ZrNi7 in P-6m2 by PBEsol+DMFT → largest lasting moment of a d shell in the paramagnet 0.276 μB, largest instantaneous moment of a d shell 1.050 μB, mass enhancement of the quasiparticles 1.827
ruthenium telluride Ru$_3$Te$_2$ in R32, no. 155 by PBEsol+DMFT → largest lasting moment of a d shell in the paramagnet 0.288 μB, largest instantaneous moment of a d shell 1.538 μB, mass enhancement of the quasiparticles 1.339
lithium calcium iron oxide LiCaFeO$_3$ in C2, no. 5 by PBEsol+DMFT → largest lasting moment of a d shell in the paramagnet 4.716 μB, largest instantaneous moment of a d shell 4.742 μB
delta-Ga$_3$Ni$_5$ by PBEsol+DMFT → largest lasting moment of a d shell in the paramagnet 0.069 μB, largest instantaneous moment of a d shell 0.997 μB, mass enhancement of the quasiparticles 1.347
NbIr in P4/mmm by PBEsol+DMFT → largest lasting moment of a d shell in the paramagnet 0.076 μB, largest instantaneous moment of a d shell 1.715 μB, mass enhancement of the quasiparticles 1.073
nickel gallium arsenide Ni$_7$GaAs$_2$ in I4/mmm, no. 139, biaxially strained by -1% in the (001) plane by PBEsol+DMFT → largest lasting moment of a d shell in the paramagnet 0.071 μB, largest instantaneous moment of a d shell 0.995 μB, mass enhancement of the quasiparticles 1.366
D022 NbAl3 in I4/mmm by PBEsol+DMFT → largest lasting moment of a d shell in the paramagnet 0.026 μB, largest instantaneous moment of a d shell 1.700 μB, mass enhancement of the quasiparticles 1.087
intermetallic Co$_5$Ni in Cmmm, no. 65, uniaxially strained by +0.8% along [100] by PBEsol+DMFT → largest lasting moment of a d shell in the paramagnet 0.949 μB, largest instantaneous moment of a d shell 1.664 μB, mass enhancement of the quasiparticles 2.484
ZnNi2Br6 in P-31m, on the lattice of CdNi2Br6 by PBEsol+DMFT → largest lasting moment of a d shell in the paramagnet 1.881 μB, largest instantaneous moment of a d shell 1.914 μB
CuAl2-type BCr$_2$, at a pressure of 3 GPa by PBEsol+DMFT → largest lasting moment of a d shell in the paramagnet 0.201 μB, largest instantaneous moment of a d shell 1.905 μB, mass enhancement of the quasiparticles 1.242
Fe$_3$GeO$_4$ in I-42m, no. 121 by PBEsol+DMFT (remark: not the ground state) → largest lasting moment of a d shell in the paramagnet 3.799 μB, largest instantaneous moment of a d shell 3.832 μB
Ta4Nb3W in P4/mmm by PBEsol+DMFT → largest lasting moment of a d shell in the paramagnet 0.132 μB, largest instantaneous moment of a d shell 1.737 μB, mass enhancement of the quasiparticles 1.048
intermetallic ZrCoPtAl in F-43m, no. 216 by PBEsol+DMFT → largest lasting moment of a d shell in the paramagnet 1.392 μB, largest instantaneous moment of a d shell 1.728 μB
intermetallic MnGa$_2$ in I4/mmm, no. 139 by PBEsol+DMFT → largest lasting moment of a d shell in the paramagnet 1.307 μB, largest instantaneous moment of a d shell 2.311 μB, mass enhancement of the quasiparticles 2.548
intermetallic Fe$_6$PtPdNi$_2$ in P4mm, no. 99 by PBEsol+DMFT → largest lasting moment of a d shell in the paramagnet 2.554 μB, largest instantaneous moment of a d shell 2.773 μB
scandium bismuth ruthenium oxide ScBi$_3$Ru$_2$O$_9$ in C2/m, no. 12, at a pressure of 5 GPa by PBEsol+DMFT → largest lasting moment of a d shell in the paramagnet 0.650 μB, largest instantaneous moment of a d shell 1.408 μB, mass enhancement of the quasiparticles 2.143
AlB$_2$Mn$_2$ MAB phase, biaxially strained by -1.2% in the (001) plane by PBEsol+DMFT → largest lasting moment of a d shell in the paramagnet 0.488 μB, largest instantaneous moment of a d shell 1.866 μB, mass enhancement of the quasiparticles 1.625
intermetallic CrTl in Fd-3m, no. 227 by PBEsol+DMFT → largest lasting moment of a d shell in the paramagnet 4.635 μB, largest instantaneous moment of a d shell 4.679 μB
VTe2 in P63mc by PBEsol+DMFT → largest lasting moment of a d shell in the paramagnet 1.055 μB, largest instantaneous moment of a d shell 2.151 μB, mass enhancement of the quasiparticles 2.016
CrMoAs2 in Pmc21, at 12 GPa by PBEsol+DMFT → largest lasting moment of a d shell in the paramagnet 0.628 μB, largest instantaneous moment of a d shell 2.062 μB, mass enhancement of the quasiparticles 1.425
intermetallic Ni$_7$Ag$_2$ in P-62m, no. 189 by PBEsol+DMFT → largest lasting moment of a d shell in the paramagnet 0.396 μB, largest instantaneous moment of a d shell 1.038 μB, mass enhancement of the quasiparticles 2.619
CoIrO$_8$Sb$_2$ in P-1, no. 2, biaxially strained by +1.5% in the (010) plane by PBEsol+DMFT → largest lasting moment of a d shell in the paramagnet 0.201 μB, largest instantaneous moment of a d shell 1.297 μB, mass enhancement of the quasiparticles 1.085
manganese boride Mn$_5$B$_3$ in I4/mcm, no. 140 by PBEsol+DMFT → largest lasting moment of a d shell in the paramagnet 1.129 μB, largest instantaneous moment of a d shell 2.243 μB, mass enhancement of the quasiparticles 2.503
Ti6Bi2P in P-62m by PBEsol+DMFT → largest lasting moment of a d shell in the paramagnet 0.235 μB, largest instantaneous moment of a d shell 1.687 μB, mass enhancement of the quasiparticles 1.252